[HSE06] NiRhTeO₆ in P4₂nm: electronic dielectric constant = 6.72, refractive index = 2.59, birefringence δ = 0.090, electronic zero-frequency reflectivity R(0) = 0.197, electronic polarizability volume = 15.1 Å³ per formula unit
[r2SCAN] CaWO4 in P2/c: electronic dielectric constant = 3.91, lattice contribution to the permittivity ε_latt = 9.77, refractive index = 1.98, birefringence δ = 0.082, electronic zero-frequency reflectivity R(0) = 0.108, electronic polarizability volume = 8.96 Å³ per formula unit [observed: CaWO4 (scheelite, I41/a): electronic permittivity = 3.65 (in the basal plane), refractive index = 1.92 (at 589 nm, mean index), size of the birefringence = 0.016 (at 589 nm, natural)]
[r2SCAN] In5S5Br in Pmn21: electronic dielectric constant = 7.42, lattice contribution to the permittivity ε_latt = 18.4, refractive index = 2.72, birefringence δ = 0.093, electronic zero-frequency reflectivity R(0) = 0.214, electronic polarizability volume = 44.5 Å³ per formula unit
[r²SCAN+U and HSE06] gadolinite (Y₂Be₂FeSi₂O₁₀): electronic dielectric constant = 3.30, lattice contribution to the permittivity ε_latt = 7.03, refractive index = 1.82, birefringence δ = 0.038, electronic zero-frequency reflectivity R(0) = 0.084, electronic polarizability volume = 18.3 Å³ per formula unit
[r²SCAN+U and HSE06] Sr₃Fe₂O₅ in Cmmm (remark: has imaginary modes): electronic dielectric constant = 4.53, refractive index = 2.13, birefringence δ = 0.263, electronic zero-frequency reflectivity R(0) = 0.130, electronic polarizability volume = 18.3 Å³ per formula unit, ω_LO,max = 613 cm-1
[HSE06] Ca₂PtN₂ in I4/mmm: electronic dielectric constant = 8.64, refractive index = 2.94, birefringence δ = 0.747, electronic zero-frequency reflectivity R(0) = 0.242, electronic polarizability volume = 13.8 Å³ per formula unit
[r²SCAN and r²SCAN+rVV10] CdS in R3m: electronic dielectric constant = 5.44, lattice contribution to the permittivity ε_latt = 3.37, refractive index = 2.33, birefringence δ = 0.005, electronic zero-frequency reflectivity R(0) = 0.160, electronic polarizability volume = 7.13 Å³ per formula unit [observed: CdS (P63mc): electronic permittivity = 5.23, refractive index = 2.5 (visible spectrum), size of the birefringence = 0.018 (single crystal, at 650 nm)]
[HSE06] Na₄TeO₅ in P-1: electronic dielectric constant = 2.77, refractive index = 1.67, birefringence δ = 0.076, electronic zero-frequency reflectivity R(0) = 0.062, electronic polarizability volume = 10.8 Å³ per formula unit
[r2SCAN] Ba2CdB6O12 in R-3: electronic dielectric constant = 2.88, lattice contribution to the permittivity ε_latt = 4.51, refractive index = 1.70, birefringence δ = 0.119, electronic zero-frequency reflectivity R(0) = 0.067, electronic polarizability volume = 23.5 Å³ per formula unit
[r2SCAN] Ba3AgSbO6 in R-3c: electronic dielectric constant = 4.03, lattice contribution to the permittivity ε_latt = 11.1, refractive index = 2.01, birefringence δ = 0.077, electronic zero-frequency reflectivity R(0) = 0.112, electronic polarizability volume = 22.2 Å³ per formula unit
[HSE06] zinc tin trioxide in Pnma: electronic dielectric constant = 4.18, refractive index = 2.04, birefringence δ = 0.021, electronic zero-frequency reflectivity R(0) = 0.118, electronic polarizability volume = 6.75 Å³ per formula unit
[HSE06] InVSbO₆ in C2/c: electronic dielectric constant = 4.59, refractive index = 2.14, birefringence δ = 0.258, electronic zero-frequency reflectivity R(0) = 0.132, electronic polarizability volume = 13.5 Å³ per formula unit
[HSE06] AgRuF₅ in C2/c: electronic dielectric constant = 2.81, refractive index = 1.68, birefringence δ = 0.118, electronic zero-frequency reflectivity R(0) = 0.064, electronic polarizability volume = 10.1 Å³ per formula unit
[HSE06] CaNb₂O(P₄O₁₃)(P₂O₇) in C2/m: electronic dielectric constant = 2.71, refractive index = 1.65, birefringence δ = 0.042, electronic zero-frequency reflectivity R(0) = 0.060, electronic polarizability volume = 38.0 Å³ per formula unit
[r²SCAN+U and HSE06] YBiFe₂O₆ in R3: electronic dielectric constant = 5.69, lattice contribution to the permittivity ε_latt = 25.7, refractive index = 2.39, birefringence δ = 0.111, electronic zero-frequency reflectivity R(0) = 0.168, electronic polarizability volume = 17.5 Å³ per formula unit
[r2SCAN] Sr₅Zr₃F₂₂ in P2₁2₁2: electronic dielectric constant = 2.42, lattice contribution to the permittivity ε_latt = 7.94, refractive index = 1.56, birefringence δ = 0.035, electronic zero-frequency reflectivity R(0) = 0.047, electronic polarizability volume = 31.1 Å³ per formula unit
[r²SCAN and r²SCAN+rVV10] anti-Ruddlesden–Popper Ba₄As₂O (remark: has imaginary modes): electronic dielectric constant = 7.67, refractive index = 2.77, birefringence δ = 0.101, electronic zero-frequency reflectivity R(0) = 0.220, electronic polarizability volume = 37.4 Å³ per formula unit, ω_LO,max = 301 cm-1
[r²SCAN and r²SCAN+rVV10] TlHgAsS₃ in Cmce: electronic dielectric constant = 7.50, lattice contribution to the permittivity ε_latt = 11.3, refractive index = 2.74, birefringence δ = 0.089, electronic zero-frequency reflectivity R(0) = 0.216, electronic polarizability volume = 24.6 Å³ per formula unit
[HSE06] BeP2N4 in R-3: electronic dielectric constant = 4.12, refractive index = 2.03, birefringence δ = 0.024, electronic zero-frequency reflectivity R(0) = 0.115, electronic polarizability volume = 7.88 Å³ per formula unit
[HSE06] PtSnS₄ in P2/m: electronic dielectric constant = 8.62, refractive index = 2.94, birefringence δ = 0.830, electronic zero-frequency reflectivity R(0) = 0.242, electronic polarizability volume = 21.5 Å³ per formula unit
[r²SCAN+U and HSE06] Sr2MnGe2O7 in P-421m: electronic dielectric constant = 2.93, lattice contribution to the permittivity ε_latt = 6.90, refractive index = 1.71, birefringence δ = 0.005, electronic zero-frequency reflectivity R(0) = 0.069, electronic polarizability volume = 17.1 Å³ per formula unit
[r²SCAN+U and HSE06] MnInGaO₄ in Imma: electronic dielectric constant = 4.00, lattice contribution to the permittivity ε_latt = 6.94, refractive index = 2.00, birefringence δ = 0.040, electronic zero-frequency reflectivity R(0) = 0.111, electronic polarizability volume = 9.88 Å³ per formula unit
[HSE06] Ca3YRhO6 in R-3c: electronic dielectric constant = 4.17, refractive index = 2.04, birefringence δ = 0.168, electronic zero-frequency reflectivity R(0) = 0.117, electronic polarizability volume = 17.1 Å³ per formula unit
[r2SCAN] Hf₂TiO₆ in P4₂/mnm: electronic dielectric constant = 5.13, lattice contribution to the permittivity ε_latt = 44.4, refractive index = 2.27, birefringence δ = 0.134, electronic zero-frequency reflectivity R(0) = 0.150, electronic polarizability volume = 14.7 Å³ per formula unit